Simulation summary

Calculations on Ga₅Cu₃Ba (Imm2) with r2SCAN meta-GGA yield a magnetization M of 0.00 μ_B/atom.

With r2SCAN meta-GGA, we obtain for ZrK₂Rb₂Po₄ (Pnma) a density of 4.67 g cm⁻³, an E_compound − E_competing phases of 8 meV atom⁻¹ and a cohesive energy of the solid of 2.99 eV per atom.

Calculations on K₃OsNb₂O₁₂B₂ (Ima2) with HSE06 hybrid DFT yield a density of 4.59 g cm⁻³ and an E_compound − E_competing phases of 11 meV atom⁻¹.

Calculations on Mn₂LaSiC (Cmcm) with r2SCAN meta-GGA yield an E_compound − E_competing phases of 41 meV atom⁻¹ and a Fermi-level density of states of 0.40 per eV per atom.

Calculations on CuMn₂SbN (P4/mmm) with r2SCAN meta-GGA yield a magnetization M of 0.00 μ_B/atom.

With r²SCAN+U, we obtain for CrFeBa₂O₅ (P-6m2) a calculated minimum direct band gap of 1.99 eV.

Calculations on MoBaO₃ (R-3m) (u: 4.0, double counting: following, bands: r2scan, kelvin: 600) with r²SCAN+DMFT at 600 K with U = 4 eV yield a minimum of the magnetic-ion character at the VBM and at the CBM (DMFT, 0 if gapless or if the gap is set by a wide band) of 0.00 %.

Calculations on SnAl₂CdAs₄ (Pmn2₁) with AMSET (on r²SCAN's bands) yield a μe in the photovoltaic cell of 879.9 cm²/Vs and a μp in the cell of 178.7 cm²/Vs.